Relaxed structures from a DFT study of an O vacancy near the interface of HfO2 on GaN(0001)

They can include metastable forms and reference structures, such as a clean host or a free molecule. Learned potentials proposed many of the starting structures, and made any amorphous part.

A periodic cell (Ga150H8Hf72N150O145), relaxed in HSE06:
525
Lattice="11.037 11.47 0 -11.92 11.47 0 0.3635 -0.1144 23.3649" pbc="T T T"
N -2.518 2.605 0.098
N 2.572 3.976 0.118
N -6.58 6.392 0.139
N 4.899 6.381 0.116
N 1.842 7.024 0.146
N -1.227 7.871 0.096
N -10.484 10.255 0.108
N 0.997 10.25 0.116
N -5.197 11.893 0.083
N 6.279 11.888 0.088
N -2.951 14.07 0.088
N -6.137 14.844 0.084
N 5.342 14.84 0.088
N 2.133 15.436 0.119
N -0.922 16.196 0.143
N 1.392 18.497 0.125
N -1.669 19.344 0.092
N 0.574 1.594 0.192
N -0.495 4.723 0.155
N -4.48 8.633 0.208
N 7 8.634 0.208
N -7.315 9.346 0.208
N 4.17 9.342 0.22
N 0.13 13.053 0.195
N -3.468 5.635 0.276
N -2.145 10.922 0.332
N 9.333 10.927 0.328
N -3.901 17.103 0.267
N -8.249 12.448 0.371
N 3.235 12.44 0.397
Ga 4.377 4.568 0.72
Ga 0.557 8.424 0.703
Ga -2.66 9.074 0.725
Ga 3.943 16.04 0.717
Ga 0.117 19.898 0.699
Ga -3.102 20.549 0.722
Ga -0.74 2.914 0.83
Ga 1.265 5.262 0.804
Ga -1.641 6.105 0.826
Ga -5.639 10.077 0.841
Ga 5.841 10.075 0.846
Ga -8.682 10.596 0.766
Ga 2.802 10.589 0.777
Ga -3.43 12.314 0.786
Ga 8.044 12.317 0.785
Ga -1.17 14.384 0.829
Ga -4.366 15.255 0.776
Ga 7.108 15.255 0.783
Ga 0.836 16.737 0.799
Ga -2.075 17.578 0.818
Ga 3.563 7.606 0.89
Ga -6.524 13.095 0.874
Ga 4.959 13.094 0.884
Ga -9.67 13.671 0.903
Ga 1.807 13.659 0.91
Ga -5.283 18.328 0.943
Ga 3.107 19.076 0.888
Ga -4.844 6.859 0.955
Ga -11.812 11.389 0.986
Ga -0.336 11.383 0.996
N 4.447 4.574 2.72
N 0.515 8.391 2.708
N -2.595 9.134 2.726
N 4.006 16.044 2.721
N 0.073 19.863 2.705
N -3.035 20.605 2.723
N -0.797 3.003 2.798
N -3.901 3.815 2.758
N 1.36 5.317 2.766
N -1.699 6.101 2.782
N 3.581 7.618 2.819
N -5.652 9.976 2.796
N 5.829 9.975 2.8
N -8.748 10.666 2.759
N 2.731 10.662 2.768
N -3.448 12.232 2.752
N 8.03 12.232 2.754
N -6.537 13.01 2.805
N 4.943 13.01 2.816
N -9.648 13.727 2.837
N 1.829 13.726 2.842
N -1.237 14.475 2.794
N -4.34 15.284 2.751
N 0.922 16.788 2.762
N -2.137 17.57 2.774
N -5.251 18.324 2.847
N 3.136 19.092 2.817
N -4.81 6.856 2.856
N -0.372 11.413 2.89
N -0.813 22.885 2.883
Ga -2.574 2.535 3.411
Ga 2.7 4.059 3.404
Ga -0.391 4.802 3.414
Ga -3.455 5.588 3.431
Ga 4.892 6.333 3.427
Ga 1.8 7.104 3.398
Ga -1.253 7.894 3.383
Ga -4.346 8.666 3.413
Ga 7.134 8.664 3.409
Ga -7.42 9.418 3.403
Ga 4.061 9.415 3.406
Ga -10.495 10.138 3.424
Ga 0.984 10.136 3.429
Ga -2.168 10.911 3.413
Ga 9.312 10.912 3.41
Ga -5.205 11.742 3.427
Ga 6.275 11.741 3.431
Ga -8.308 12.448 3.407
Ga 3.172 12.446 3.411
Ga -3.014 14.005 3.408
Ga -6.119 14.805 3.392
Ga 5.358 14.807 3.398
Ga 2.26 15.529 3.404
Ga -0.83 16.274 3.411
Ga -3.895 17.057 3.424
Ga 4.447 17.805 3.427
Ga 1.357 18.576 3.398
Ga -1.693 19.364 3.379
Ga 0.507 1.747 3.465
Ga 0.066 13.217 3.468
N -6.112 14.78 5.348
N 0.5 1.76 5.405
N 2.708 4.064 5.364
N -0.386 4.817 5.379
N -3.464 5.593 5.383
N 4.914 6.352 5.374
N 1.815 7.111 5.364
N -1.261 7.885 5.355
N -4.345 8.649 5.37
N 7.135 8.647 5.367
N -7.43 9.405 5.362
N 4.05 9.403 5.364
N 0.955 10.157 5.383
N -2.152 10.925 5.368
N 9.327 10.925 5.366
N -5.215 11.709 5.37
N 6.265 11.708 5.374
N -8.315 12.458 5.359
N 3.164 12.458 5.362
N 0.058 13.23 5.407
N -3.017 13.997 5.373
N 8.46 13.997 5.376
N 5.366 14.781 5.354
N 2.267 15.535 5.365
N -0.826 16.288 5.375
N -3.903 17.062 5.377
N 4.47 17.824 5.375
N 1.373 18.582 5.363
N -1.702 19.355 5.352
N 0.514 21.627 5.379
Ga 2.278 2.268 5.981
Ga -0.818 3.041 6.032
Ga 4.478 4.572 5.989
Ga 1.378 5.331 6.007
Ga -1.697 6.106 6.011
Ga -4.799 6.87 6.006
Ga 6.682 6.869 6.004
Ga 3.584 7.626 5.997
Ga 0.495 8.379 6.017
Ga -2.585 9.149 6.022
Ga 8.894 9.149 6.019
Ga -5.669 9.92 6
Ga 5.812 9.919 5.999
Ga -8.754 10.674 5.995
Ga 2.725 10.673 5.996
Ga -0.383 11.434 5.996
Ga 11.097 11.434 5.996
Ga -3.455 12.208 6.012
Ga 8.025 12.208 6.014
Ga -6.545 12.982 5.967
Ga 4.934 12.982 5.969
Ga 1.838 13.739 5.982
Ga -1.259 14.512 6.032
Ga -4.343 15.275 5.993
Ga 7.135 15.275 5.997
Ga 4.035 16.043 5.992
Ga 0.937 16.802 6.007
Ga -2.137 17.576 6.008
Ga 3.141 19.098 5.997
Ga 0.054 19.851 6.015
N 2.279 2.269 7.926
N 4.488 4.571 7.933
N -5.677 9.912 7.95
N 5.803 9.911 7.948
N -8.763 10.676 7.944
N 2.717 10.676 7.943
N -0.384 11.453 7.949
N -6.537 12.965 7.908
N 4.943 12.967 7.91
N 1.838 13.741 7.927
N -4.335 15.27 7.946
N 4.046 16.043 7.936
N -0.81 3.047 8.007
N 1.379 5.333 7.975
N -1.704 6.103 7.975
N -4.804 6.875 7.969
N 6.676 6.873 7.966
N 3.579 7.626 7.959
N 0.486 8.382 7.975
N -2.587 9.156 7.981
N 8.893 9.155 7.979
N 11.095 11.452 7.95
N -3.453 12.195 7.966
N 8.026 12.195 7.968
N -1.251 14.518 8.005
N 7.142 15.271 7.95
N 0.938 16.804 7.976
N -2.144 17.573 7.973
N 3.136 19.097 7.961
N 0.044 19.853 7.975
Ga 2.727 4.048 8.542
Ga -8.303 12.471 8.533
Ga 3.177 12.471 8.533
Ga -6.113 14.745 8.53
Ga 5.364 14.747 8.534
Ga 2.285 15.52 8.546
Ga 0.531 1.75 8.591
Ga -0.386 4.848 8.636
Ga -3.477 5.597 8.584
Ga 4.905 6.355 8.59
Ga 1.819 7.121 8.603
Ga -1.284 7.882 8.643
Ga -4.354 8.662 8.632
Ga 7.126 8.661 8.629
Ga -7.436 9.41 8.593
Ga 4.044 9.408 8.591
Ga 0.94 10.182 8.56
Ga -2.126 10.929 8.636
Ga 9.353 10.928 8.635
Ga -5.23 11.687 8.581
Ga 6.249 11.686 8.579
Ga 0.09 13.22 8.591
Ga -3.029 13.975 8.581
Ga 8.448 13.977 8.583
Ga -0.826 16.317 8.636
Ga -3.918 17.065 8.582
Ga 4.463 17.827 8.594
Ga 1.377 18.592 8.605
Ga -1.724 19.352 8.644
Ga 0.499 21.652 8.564
N 2.759 4.037 10.48
N -3.502 5.59 10.535
N -7.452 9.417 10.55
N 4.028 9.415 10.547
N 0.933 10.197 10.495
N -5.223 11.673 10.527
N 6.256 11.671 10.525
N -8.283 12.479 10.458
N 3.198 12.48 10.456
N -6.107 14.726 10.456
N 5.369 14.728 10.461
N 2.319 15.51 10.484
N -3.943 17.057 10.533
N 0.491 21.666 10.501
N 0.561 1.765 10.566
N -0.379 4.858 10.647
N 4.877 6.355 10.557
N 1.796 7.117 10.586
N -1.292 7.881 10.602
N -4.366 8.677 10.586
N 7.113 8.675 10.583
N -2.102 10.937 10.601
N 9.376 10.937 10.6
N 0.122 13.233 10.565
N -3.03 13.953 10.553
N 8.445 13.957 10.556
N -0.818 16.325 10.648
N 4.434 17.827 10.561
N 1.354 18.588 10.589
N -1.732 19.351 10.603
Ga 2.365 2.268 11.123
Ga -0.809 3.029 11.068
Ga 4.522 4.528 11.111
Ga 1.463 5.281 11.128
Ga -4.815 6.894 11.144
Ga 6.664 6.893 11.14
Ga 0.467 8.449 11.117
Ga -8.775 10.719 11.082
Ga 2.705 10.719 11.075
Ga 1.925 13.738 11.122
Ga -1.248 14.496 11.068
Ga -4.374 15.254 11.05
Ga 7.101 15.259 11.057
Ga 4.08 16.001 11.12
Ga 1.022 16.752 11.133
Ga 0.026 19.918 11.127
Ga 3.562 7.655 11.187
Ga -3.481 12.139 11.163
Ga 7.997 12.14 11.16
Ga -6.529 12.963 11.152
Ga 4.952 12.961 11.15
Ga 3.12 19.127 11.19
Ga -1.78 6.124 11.299
Ga -2.602 9.16 11.336
Ga 8.876 9.16 11.334
Ga -5.71 9.942 11.263
Ga 5.77 9.939 11.261
Ga -0.341 11.449 11.251
Ga 11.135 11.45 11.251
Ga -2.219 17.591 11.296
O -0.89 2.796 12.918
O 2.044 5.269 12.944
H -2.626 9.253 12.891
H 8.849 9.253 12.89
O -8.981 11.026 12.866
O 2.497 11.031 12.857
O -1.326 14.253 12.918
O -4.409 15.147 12.921
O 7.058 15.163 12.928
O -7.133 15.693 12.938
O 2.493 2.393 13.019
O -5.08 6.89 12.988
O 6.402 6.889 12.983
O 0.634 8.627 12.991
O 4.923 12.749 12.951
O -6.569 12.753 12.952
O 2.051 13.868 13.016
O 4.346 15.717 12.953
O 1.607 16.745 12.951
O 0.194 20.091 13.004
O 0.33 0.084 13.123
O -2.215 6.248 13.074
O 3.389 7.861 13.072
O -5.836 9.925 13.124
O 5.646 9.921 13.121
O -0.109 11.549 13.123
O -3.618 12.078 13.088
O 7.86 12.088 13.082
O -2.648 17.706 13.071
O 2.947 19.336 13.077
Hf 1.528 7.046 13.895
Hf -3.106 13.938 13.897
Hf 8.363 13.948 13.893
Hf 1.093 18.513 13.907
Hf 0.684 1.936 13.983
Hf 0.251 13.399 13.983
Hf -5.06 5.109 14.103
Hf -5.496 16.564 14.082
Hf 5.136 8.035 14.178
Hf -6.337 8.052 14.174
Hf -8.012 12.308 14.158
Hf 3.482 12.291 14.156
Hf 3.329 4.344 14.328
Hf -10.252 10.208 14.341
Hf 1.231 10.201 14.333
Hf 2.885 15.809 14.34
O 4.695 6.029 14.608
Hf -4.59 11.084 14.622
Hf 6.878 11.087 14.607
O 4.252 17.528 14.639
O -0.044 5.993 14.696
O -0.479 17.468 14.71
O -2.506 4.103 15.048
Hf -2.057 6.189 15.012
O -4.655 9.01 14.972
O 6.806 9.012 14.983
O -2.929 15.556 15.05
Hf -2.493 17.653 15.01
O 3.092 10.447 15.15
O -10.062 12.278 15.148
O 1.446 12.277 15.144
O 1.476 3.415 15.203
O -8.401 10.477 15.179
O 1.026 14.884 15.195
O -1.024 1.839 15.357
O 2.411 5.911 15.425
O -1.459 13.298 15.362
O 3.533 14.001 15.429
O 1.447 8.286 15.475
O -6.348 11.874 15.53
O 5.133 11.855 15.533
O -4.167 13.174 15.509
O 7.301 13.194 15.499
O -7.957 14.006 15.452
O 1.963 17.361 15.452
O -4.491 17.747 15.548
O 1.026 19.753 15.492
O -4.053 6.301 15.575
O -0.142 10.169 15.806
O -5.897 15.556 15.775
O 5.54 15.592 15.806
O -0.597 21.621 15.803
O -2.932 10.726 15.866
O 8.54 10.744 15.858
O -7.167 8.427 16.106
O 4.284 8.371 16.103
O -1.794 7.945 16.231
O -2.24 19.411 16.217
Hf 0.69 4.954 16.335
Hf 0.251 16.418 16.349
Hf -3.65 8.853 16.66
Hf 7.847 8.885 16.655
Hf -1.214 11.645 16.675
Hf 10.283 11.655 16.672
Hf -5.909 13.698 16.692
Hf 5.566 13.7 16.702
Hf 4.203 10.379 16.843
Hf -2.119 3.141 16.893
O -1.504 5.265 16.858
Hf -7.266 10.435 16.853
Hf -2.549 14.602 16.9
O -1.96 16.727 16.861
Hf 2.98 7.122 17.005
Hf -9.401 13.696 17.044
Hf 2.097 13.653 17.018
Hf 2.546 18.665 16.965
O -5.228 10.183 17.132
O 6.235 10.167 17.144
Hf -0.002 8.588 17.174
Hf -0.453 20.048 17.186
O 4.661 5.863 17.317
O 2.424 4.355 17.372
Hf -4.86 5.465 17.436
O 1.945 15.748 17.393
Hf -5.233 16.925 17.413
O 4.108 17.368 17.405
O 0.727 6.602 17.503
O 0.396 12.688 17.536
O 0.262 18.052 17.544
O 0.841 1.212 17.551
O -0.11 3.609 17.616
O -4.381 14.909 17.576
O 7.087 14.932 17.57
O -8.384 11.996 17.711
O 3.12 11.967 17.672
O -0.565 15.095 17.651
O -4.592 7.503 17.897
O 6.947 7.489 17.874
O 2.051 8.888 17.865
O 1.572 20.349 17.899
O -2.101 12.905 18.046
O 9.36 12.911 18.027
O -7.495 14.304 18.097
O 3.994 14.308 18.069
O -0.847 10.205 18.198
O -1.301 21.667 18.188
O -5.837 12.37 18.33
O 5.654 12.389 18.341
O -3.286 9.569 18.674
O 8.192 9.584 18.67
Hf 3.833 4.739 18.804
O -3.095 5.795 18.824
O -7.058 9.822 18.828
O 4.415 9.822 18.835
Hf 3.285 16.185 18.85
Hf -1.127 5.616 18.862
Hf -1.534 17.059 18.869
O -3.507 17.233 18.861
O 3.072 6.72 19.074
O -1.053 7.639 19.122
O -1.567 19.099 19.124
Hf 0.044 2.262 19.194
Hf -5.107 10.563 19.168
Hf 6.361 10.567 19.172
Hf -0.358 13.718 19.195
O -6.049 16.317 19.244
O 5.379 16.309 19.236
O 2.136 2.717 19.33
O 1.822 14 19.321
O -1.413 3.718 19.646
Hf -7.603 12.637 19.616
Hf 3.856 12.648 19.582
Hf -3.584 7.596 19.713
Hf -8.609 8.925 19.724
Hf 2.847 8.926 19.716
O -1.848 15.146 19.669
Hf -3.99 19.063 19.688
Hf -1.838 10.482 19.953
Hf 9.637 10.478 19.951
O -0.096 0.567 20.32
O -9.153 10.719 20.349
O 2.306 10.715 20.332
O -5.056 8.912 20.443
O 6.439 8.9 20.421
O -3.578 11.633 20.422
O 7.902 11.629 20.431
O -0.555 12.066 20.364
O 1.237 16.463 20.366
O -6.218 11.535 20.728
O 5.251 11.53 20.727
O -6.369 13.979 20.687
O 5.095 13.974 20.68
O 1.376 5.114 20.772
O 0.895 19.272 20.778
O 1.351 7.887 20.855
O 3.915 4.706 20.958
O -2.443 8.743 20.993
O 3.563 16.182 21.035
O -2.885 20.218 21.007
O -1.416 5.891 21.073
O -7.483 7.885 21.118
O 4.001 7.931 21.134
Hf 5.727 15.878 21.129
O -1.717 17.323 21.076
O -4.589 6.458 21.18
O -0.32 9.863 21.232
Hf -5.751 15.883 21.15
O -5.007 17.929 21.182
O -0.733 21.324 21.214
O 0.196 2.85 21.289
Hf -0.643 7.825 21.292
O -8.963 12.95 21.34
O -0.153 14.4 21.276
O 7.498 14.849 21.276
O -3.986 14.874 21.287
Hf -1.086 19.309 21.293
Hf 2.139 3.344 21.444
Hf 2.646 6.442 21.437
O 2.539 12.91 21.399
Hf 1.799 14.768 21.438
Hf 2.21 17.873 21.384
Hf -4.837 12.808 21.493
Hf 6.626 12.797 21.49
Hf -10.481 11.419 21.611
Hf 0.997 11.398 21.628
Hf -1.489 3.912 21.68
Hf -1.905 15.366 21.685
Hf -5.699 8.011 22.078
Hf 5.792 8.018 22.056
H -3.654 17.224 22.644
H -3.209 5.759 22.652
H -1.672 10.807 22.689
H 9.797 10.817 22.683
H -7.943 12.44 22.72
H 3.543 12.424 22.744
